Compound & Symmetry & System & expt. & Theory & Result \\
\hline
titanium dioxide(B) & C2/m, No. 12 & (110) surface plane, 10.7 Å film & TiO2 (phase not stated): electron affinity = 4.8 eV (single crystal, (110) face, derived from measured work function minus bulk Fermi level depth, UPS and conductivity) & GGA-PBE & E_vac − E_CBM 4.4 eV \\
monoclinic Sc2GaAl3N6 & Cm, No. 8 & - & - & GGA-PBEsol & average volume per atom 12 Å³/atom \\